Crystal	Space group	Case	Theory	Remark	Result	observed
ordered Hg0.5Zn0.5Se0.5S0.5	R3m	-	AMSET without the carriers' screening of phonons (r2SCAN's bands fitted to HSE06's, with spin-orbit coupling)	-	relative contribution of polar optical phonons to electron scattering in the pure crystal at 900 K 97 %; AMSET peak σS² along the most favourable axis divided by σS² along the least favourable axis at equal n-type doping and 900 K 1.1; peak n-type thermoelectric power factor S²σ at 900 K along the most favorable axis, from AMSET 4.5 μW/(cm K²); electrical conductivity σ calculated with AMSET for 10¹⁹ cm⁻³ electron doping at 900 K 126 S/cm; AMSET carrier mobility at an n-type doping level of 10¹⁹ cm⁻³ and T = 900 K 79 cm2/V·s	-
NbV2C	Cmcm	-	phonons alone in r2SCAN, at 300 K	-	electron mean free path λ at 300 K (r2SCAN, with any SOC correction) 8.8 nm; phonon-limited electrical resistivity at 300 K (r2SCAN, including any spin-orbit correction) 16.11 μΩ·cm	-
anti-Ruddlesden–Popper Ca4Bi2O	-	-	G0W0@r2SCAN (with r2SCAN's spin-orbit coupling added)	-	calculated minimum direct band gap (G0W0+SOC) 1.77 eV; calculated direct QP gap minus fundamental QP gap (G_0W_0, SOC included) 0.29 eV	-
Sc2NiAs	P2_1/m	(0 0 1) surface plane, spin-paired calculation	DFT (PBEsol)	-	E_surf 1.38 J m-2	-
TlSn2Se3	Immm	(0 1 0) surface plane	r2SCAN+rVV10	-	E_surf 0.30 J m-2	-
Ti2ZnN	Cmcm	(0 0 1) surface plane	r2SCAN+rVV10	-	E_surf 2.05 J m-2	-
NaAg2AsSe4	I-42m	-	r2SCAN+rVV10	-	magnetization M 0.00 Bohr magnetons per atom	-
BaLaMgRuO6	Cm	(0 1 0) surface plane	DFT (r2SCAN)	-	E_surf 1.33 J m-2	-
η-Mn3N2	I4/mmm	(110) surface	DFT (r2SCAN)	-	E_surf 1.01 J m-2	-
NiAs2O4	P4_2/mbc	-	r2SCAN+U	without scattering by spins	BTE-calculated LTC along the a axis at 300 K using r2SCAN+U 5.37 W m⁻¹ K⁻¹; lattice thermal conductivity along the b axis at 300 K (BTE, r2SCAN+U) 5.37 W m⁻¹ K⁻¹; phonon thermal conductivity in the c direction at 300 K from the BTE with r2SCAN+U force constants 9.84 W m⁻¹ K⁻¹; phonon thermal conductivity κ_ph in the direction where it is highest, from the Boltzmann equation with r2SCAN+U at 300 K 9.84 W m⁻¹ K⁻¹; average lattice thermal conductivity of the isotopically pure crystal at 300 K (BTE, r2SCAN+U) 6.92 W m⁻¹ K⁻¹	-
BaSr5O6	C2/m	-	hybrid DFT (HSE06)	-	calculated minimum direct band gap 4.42 eV	-
RhCu4	I4/m	(1 0 1) surface plane	DFT (r2SCAN)	-	work function Φ 4.77 eV	-
orthorhombic calcium stannate	-	temperature: 300	Boltzmann equation in the hybrid HSE06	-	direction-averaged lattice thermal conductivity κ_lat at 300 K from the HSE06 phonon BTE 6.67 W m⁻¹ K⁻¹; HSE06-BTE phonon thermal conductivity at 300 K, minimised over all directions 6.27 W m⁻¹ K⁻¹; ratio of κ_L along the most conductive direction to that along the least conductive at 300 K (Boltzmann transport, HSE06) 1.11; HSE06 mean relative line width of the phonon modes at 300 K from the Peierls-Boltzmann equation 2.06 %; off-diagonal share of the lattice thermal conductivity at 300 K in an HSE06 BTE calculation 8.14 %	thermal conductivity 0.0333 W/(cm K) (338.6 K, specimen density 5.08 g/cm3, 0.57% water absorption)
Sr2Zr7O16	R-3	-	hybrid DFT (HSE06)	without LO-TO splitting	highest-frequency Γ mode without LO–TO splitting 786 1/cm	-
Ti5Ir3	P4/mmm	(1 0 4) surface plane	DFT (r2SCAN)	-	work function Φ 4.48 eV	-
ScHfGe4	Amm2	-	the bands' velocities (r2SCAN, with PBEsol's spin-orbit correction)	-	Drude plasma energy at the r2SCAN level, with any correction for the spin-orbit interaction 4.40 eV	-
wolframite-type magnesium tungstate	-	-	hybrid DFT (HSE06)	-	magnetization M 0.00 Bohr magnetons per atom	-
Sc3N2	R-3m	-	DFT (r2SCAN)	-	largest atomic magnetic moment 0.12 μB; J_s 0.00 T; magnitude of the spin polarization at the Fermi level 0.00 %; energy of the lowest non-ferromagnetic order relative to the ferromagnetic state -37 meV per magnetic atom	-
K2Cu3Ge5O14	P-1	-	Boltzmann equation in r2SCAN+U	without scattering by spins	r2SCAN+U anisotropy ratio (max/min) of the lattice thermal conductivity at 300 K 2.46; lattice thermal conductivity along the least conductive direction at 300 K (r2SCAN+U) 1.27 W m⁻¹ K⁻¹; κ_l,avg (300 K, phonon BTE, r2SCAN+U) 2.26 W m⁻¹ K⁻¹	-
Zr3SnO8	P2	(1 1 -1) surface plane	DFT (r2SCAN)	-	E_surf 1.37 J m-2	-
Sr5Rh6O18	Im-3	-	DFT (r2SCAN)	-	bulk modulus B_0 112 GPa	-
CaAuSn	Imm2	-	DFT (r2SCAN)	-	mass density 8.19 g cm⁻³; energy relative to the most stable decomposition products 7 meV atom⁻¹; E_coh per atom 3.70 eV/atom; density of states at the Fermi level 0.33 per eV per atom	-
V2O3(SeO4)2	C2/c	-	r2SCAN+rVV10	-	mean atomic volume 12.6 Å3/atom	-
ZnWN2	P6_3/mmc	-	Boltzmann equation in r2SCAN	-	ratio of coherence conductivity κ_c to total lattice thermal conductivity κ_L at 300 K (BTE with the r2SCAN functional) 1.02 %; κ_L,max/κ_L,min at 300 K (r2SCAN, BTE) 3.17; smallest principal value of the lattice thermal conductivity tensor at 300 K from the Boltzmann transport equation with r²SCAN 7.06 W m⁻¹ K⁻¹; r2SCAN Boltzmann-equation mean phonon linewidth relative to frequency at 300 K 1.25 %; average lattice thermal conductivity at 300 K from the Boltzmann transport equation with r2SCAN 17.26 W m⁻¹ K⁻¹; mean phonon thermal conductivity κ_ph at 300 K and 50 nm grain size calculated with the r2SCAN functional 11.5 W m⁻¹ K⁻¹	-